Calculated properties

Q: What does r2SCAN give for a germanium–carbon defect pair (Ge_Si–C_Si) in α-quartz silica (total magnetic moment 0 μB for q = 0 and 1 μB for q = -1) (remark: one charge is never the lowest (negative U); such values missed their lab check)?
A: The Franck–Condon energy E_FC in final charge state 0, from the ground-state geometry of initial charge state -1 is 2.53 eV.

Q: What does r2SCAN give for a vacancy–phosphorus defect pair (Va_Si–P_Ge) in zinc blende Si₀.₅Ge₀.₅ (atomically ordered alloy, net magnetization 0 μB/cell (q = +1), 1 μB/cell (q = 0)) (remark: one charge would lose its carrier to a band; such values missed their lab check)?
A: The Franck–Condon energy E_FC in final charge state +1, from the ground-state geometry of initial charge state 0 is 0.07 eV, the dimensionless Huang–Rhys coupling constant S for the defect relaxing in charge state +1 from its charge 0 geometry is 7.8, the 1D effective phonon energy ħΩ, charge +1, +1/0 CCD is 8 meV, the Franck–Condon energy E_FC in final charge state 0, from the ground-state geometry of initial charge state +1 is 0.07 eV, the dimensionless Huang–Rhys coupling constant S for the defect relaxing in charge state 0 from its charge +1 geometry is 8.1 and the 1D effective phonon energy ħΩ, charge 0, +1/0 CCD is 9 meV.

Task: estimate the HISS result for a silicon–nitrogen defect pair (Si_Ga–N_O) in monoclinic IGZO in P2/m (cation-ordered model, O sublattice site surrounded by 2 Ga + 2 Zn at 2.03 Å on average, spin moment 0 μB at charge +2 and 1 μB at charge +1, higher-energy local minimum at charge +2) (remark: a lower electronic state was found; such values missed their lab check).
Answer: Franck–Condon energy E_FC in final charge state +2, from the ground-state geometry of initial charge state +1 1.69 eV

Q: What does HSE06 give for Al on Ga's site next to Li on Ga's site in wurtzite GaN in P63mc (net spin 2 μB at charge 0 and 1 μB at charge -1) (remark: from an extrapolated curve; such values missed their lab check)?
A: The Franck–Condon energy E_FC in final charge state 0, from the ground-state geometry of initial charge state -1 is 0.49 eV and the dimensionless Huang–Rhys coupling constant S for the defect relaxing in charge state 0 from its charge -1 geometry is 12.

Task: estimate the DD-r2SCAN result for F on O's site in monoclinic ZrO2 in P21/c (on the O site with 3 Zr neighbours at a mean 2.09 Å, net spin 0 μB at charge +1 and 1 μB at charge 0) (remark: from an extrapolated curve; such values missed their lab check).
Answer: Franck–Condon energy E_FC in final charge state 0, from the ground-state geometry of initial charge state +1 0.68 eV and dimensionless Huang–Rhys coupling constant S for the defect relaxing in charge state 0 from its charge +1 geometry 14

Q: What does r2SCAN give for a tellurium–indium defect pair (Te_Si–In_Si) in silicon (total magnetic moment 0 μB for q = +1 and 1 μB for q = 0) (remark: depends on the cell's size; such values missed their lab check)?
A: The Franck–Condon energy E_FC in final charge state +1, from the ground-state geometry of initial charge state 0 is 0.03 eV, the dimensionless Huang–Rhys coupling constant S for the defect relaxing in charge state +1 from its charge 0 geometry is 2.0, the 1D effective phonon energy ħΩ, charge +1, +1/0 CCD is 14 meV, the Franck–Condon energy E_FC in final charge state 0, from the ground-state geometry of initial charge state +1 is 0.02 eV, the dimensionless Huang–Rhys coupling constant S for the defect relaxing in charge state 0 from its charge +1 geometry is 1.7 and the 1D effective phonon energy ħΩ, charge 0, +1/0 CCD is 12 meV.

Task: estimate the r2SCAN result for copper on the lanthanum site (Cu_La) in hexagonal lanthanum oxide (total magnetic moment 0 μB for q = 0 and 1 μB for q = -1) (remark: it has rearranged away from the named sites; such values missed their lab check).
Answer: Franck–Condon energy E_FC in final charge state 0, from the ground-state geometry of initial charge state -1 1.03 eV, dimensionless Huang–Rhys coupling constant S for the defect relaxing in charge state 0 from its charge -1 geometry 24, 1D effective phonon energy ħΩ, charge 0, 0/-1 CCD 38 meV, Franck–Condon energy E_FC in final charge state -1, from the ground-state geometry of initial charge state 0 1.11 eV, dimensionless Huang–Rhys coupling constant S for the defect relaxing in charge state -1 from its charge 0 geometry 30 and 1D effective phonon energy ħΩ, charge -1, 0/-1 CCD 32 meV

Q: What does HISS give for a copper–scandium defect pair (Cuᵢ–Sc_Hf) in monoclinic hafnium oxide in P2₁/c (total magnetic moment 1 μB for q = -1 and 0 μB for q = -2) (remark: one charge is never the lowest (negative U); such values missed their lab check)?
A: The Franck–Condon energy E_FC in final charge state -1, from the ground-state geometry of initial charge state -2 is 1.06 eV, the dimensionless Huang–Rhys coupling constant S for the defect relaxing in charge state -1 from its charge -2 geometry is 29, the 1D effective phonon energy ħΩ, charge -1, -1/-2 CCD is 31 meV, the Franck–Condon energy E_FC in final charge state -2, from the ground-state geometry of initial charge state -1 is 1.01 eV, the dimensionless Huang–Rhys coupling constant S for the defect relaxing in charge state -2 from its charge -1 geometry is 26 and the 1D effective phonon energy ħΩ, charge -2, -1/-2 CCD is 32 meV.

Q: What does r2SCAN give for B on Be's site in wurtzite BeO in P63mc (net spin 0 μB at charge -1 and 1 μB at charge -2) (remark: it has rearranged away from the named sites; one charge is never the lowest (negative U); from an extrapolated curve; such values missed their lab check)?
A: The Franck–Condon energy E_FC in final charge state -2, from the ground-state geometry of initial charge state -1 is 3.78 eV and the dimensionless Huang–Rhys coupling constant S for the defect relaxing in charge state -2 from its charge -1 geometry is 67.

Task: estimate the r2SCAN result for a hydrogen–carbon defect pair (Hᵢ–C_O) in corundum (alumina) (total magnetic moment 1 μB for q = -2 and 0 μB for q = -3) (remark: one charge is never the lowest (negative U); the pair isn't bound at some charges; such values missed their lab check).
Answer: Franck–Condon energy E_FC in final charge state -2, from the ground-state geometry of initial charge state -3 2.07 eV, dimensionless Huang–Rhys coupling constant S for the defect relaxing in charge state -2 from its charge -3 geometry 37, 1D effective phonon energy ħΩ, charge -2, -2/-3 CCD 51 meV, Franck–Condon energy E_FC in final charge state -3, from the ground-state geometry of initial charge state -2 2.38 eV, dimensionless Huang–Rhys coupling constant S for the defect relaxing in charge state -3 from its charge -2 geometry 42 and 1D effective phonon energy ħΩ, charge -3, -2/-3 CCD 51 meV

Task: estimate the HSE06 result for a phosphorus–germanium defect pair (P_Si–Ge_Si) in β-silicon nitride (total magnetic moment 1 μB for q = -2 and 0 μB for q = -3) (remark: it has rearranged away from the named sites; one charge is never the lowest (negative U); the pair isn't bound at some charges; such values missed their lab check).
Answer: Franck–Condon energy E_FC in final charge state -2, from the ground-state geometry of initial charge state -3 1.35 eV, dimensionless Huang–Rhys coupling constant S for the defect relaxing in charge state -2 from its charge -3 geometry 28, 1D effective phonon energy ħΩ, charge -2, -2/-3 CCD 44 meV, Franck–Condon energy E_FC in final charge state -3, from the ground-state geometry of initial charge state -2 1.29 eV, dimensionless Huang–Rhys coupling constant S for the defect relaxing in charge state -3 from its charge -2 geometry 23 and 1D effective phonon energy ħΩ, charge -3, -2/-3 CCD 51 meV

Q: What does HSE06 give for a vacancy–nitrogen defect pair (Va_Si–N_C) in 4H-silicon carbide in P6₃mc (on a hexagonal C lattice site and a quasi-cubic Si lattice site, total spin moment 1 μB in the -2 charge state and 0 μB in the -3 charge state) (remark: such values missed their lab check)?
A: The Franck–Condon energy E_FC in final charge state -2, from the ground-state geometry of initial charge state -3 is 0.36 eV, the dimensionless Huang–Rhys coupling constant S for the defect relaxing in charge state -2 from its charge -3 geometry is 4.9, the 1D effective phonon energy ħΩ, charge -2, -2/-3 CCD is 66 meV, the Franck–Condon energy E_FC in final charge state -3, from the ground-state geometry of initial charge state -2 is 0.40 eV, the dimensionless Huang–Rhys coupling constant S for the defect relaxing in charge state -3 from its charge -2 geometry is 5.2 and the 1D effective phonon energy ħΩ, charge -3, -2/-3 CCD is 71 meV.